First-principles data

gaseous TeOF4⁺, doublet, cation of: tetrafluorooxotellurium by ωB97X-D3(BJ) → lowest Hirshfeld spin population on a single F atom 0.00, highest Hirshfeld-partitioned spin population at a single F center 0.01
dissociative ionization of gaseous Co(CO)2(NO)(N2) by electron impact to give Co(CO)(NO)(N2) + CO⁺ + 2 e⁻ by r2SCAN-D4//ωB97X-D3(BJ) (remark: not checked against measurements) → 0 K thermochemical limit for the reaction 15.58 eV
surface reaction Mo(NH)F6(ads) → Mo(NH)F5(ads) + F(ads) on the Mo/N-terminated (001) plane of β-Mo2N by rev-vdW-DF2 → r(Mo···F) of the scissile bond in the transition structure 2.69 Å, magnitude of the TS imaginary frequency with the slab atoms held fixed 60 cm-1, net Bader charge of the adsorbate at the transition state -1.85 e, zero-point energy correction to the forward activation energy -0.01 eV
amorphous In-Ga-Zn oxide (In:Ga:Zn = 1:3:6), Zn atom (bonded to 3 O; to 4 O without the defect; 1.76 Å from the defect) at an O vacancy (charge 0; the missing O was bonded to 1 In, 2 Ga and 1 Zn; nearest metals Ga at 1.7 Å, Ga at 1.7 Å, Zn at 1.8 Å, In at 2.7 Å and Ga at 3.2 Å) by r2SCAN (remark: not checked against measurements; a learned potential made the glass; with the core hole its sign may differ) → initial-state Zn 1s binding energy relative to the average for zinc in the defect-free film 0.97 eV, Zn 1s binding energy shift without final-state effects, relative to the same atom in the absence of the defect 0.84 eV
wurtzite GaN with B on 4.17% of the cation sites, (0001) film at 0% biaxial strain, one quasi-random Ga46B2N48 cell by r2SCAN+rVV10 → effective coordination number of Ga 4.0, mean bond distance of Ga to its bonded neighbours 1.941 Å, effective coordination number of B 4.0, mean bond distance of B to its bonded neighbours 1.656 Å, effective coordination number of N 3.8, mean bond distance of N to its bonded neighbours 1.916 Å
F–Y pair (neutral atoms, isolated), lowest electronic state found, relative to the separate atoms by scalar-relativistic PBE0 (remark: not checked against measurements) → interaction potential at an internuclear distance of 1.6 Å -4.781 eV
VSi2 in P6222, off-center H on the Si site by PBEsol + defect scattering theory (remark: not checked against measurements; only the initial slope, as a whole at.% may add far less; another form has nearly the same energy) → Δρ0,avg/c in the dilute limit 36.1 μΩ cm per at.%
Si2N2O in Cmc21, Cu_Si center, charge 0, spin 3/2, about C1 symmetry, nucleus: Cu with 1 O at 1.81 Å and 3 N at 1.87 to 1.89 Å, part of the defect and with the most spin by r2SCAN on HSE06 geometries (remark: transition-metal guests' couplings missed their lab check; much of the isotropic part may be the PAW potential's error; the orbital term is left out, and may be large) → A_iso(⁶³Cu) -156 MHz
ZnO in the P63mc structure containing 8.8×10²⁰ silicon impurities per cubic centimeter on 2.08% of the zinc lattice positions, periodic array of neutral dopants, at the undoped r2SCAN lattice, no spin-orbit coupling by HSE06 on r2SCAN geometries (remark: not checked against measurements) → cell volume times rms matrix element of the dopant potential between conduction states separated by 0.60 Å⁻¹ and lying 1.05 eV from the band edge 44 eV Å³
Cu2O(100) with 5.6 bridging OH per nm² (a model of copper's native oxide), reaction [C4H10O3P]* + Ru(tmm)(CO)3 → [C4H10O3P]Ru(tmm)(CO)2* + CO (Ru(tmm)(CO)3 = tricarbonyl(trimethylenemethane)ruthenium) at a full inhibitor layer of butylphosphonic acid (bound by BuPO3H2 + OH* → PC4H10O3* + H2O; 5.6 per nm²), 1.43 nm² cell, gas at 10 Pa by transition-state theory on r2SCAN+rVV10 (remark: not checked against measurements; from a constrained structure, not a true saddle; the final products' energy is unknown; with estimated vibrations) → log10 of the site-normalized net reaction rate in s⁻¹ at 150 °C, with competing channels neglected -81.1, log10 of the site-normalized net reaction rate in s⁻¹ at 250 °C, with competing channels neglected -65.7, log10 of the site-normalized net reaction rate in s⁻¹ at 350 °C, with competing channels neglected -55.3
wet-etch reaction in which H3PO4 in water breaks the Si-Si bond of silicon modeled as a Si(SiH3)F2-SiH3 cluster, 3 further explicit waters, etchant at 1 mol/L, associative path by ωB97M-V/SMD//B3LYP-D4 (remark: this method missed its lab check; in ωB97M-V/SMD it lies below a neighboring minimum, so is no barrier from that side; the vibrations don't confirm a saddle) → ΔG of TS1 for Si-O bond formation at 25 °C with respect to the separate reactants 16.5 kJ mol⁻¹
decomposition of an adsorbed C6 chain to adsorbed CCCC and adsorbed C2 on the (211) surface of iridium, chain-C6: a chain of bare carbon atoms by RPBE//rev-vdW-DF2 (remark: not checked against measurements) → ΔEr (each adsorbed species calculated separately) -0.92 eV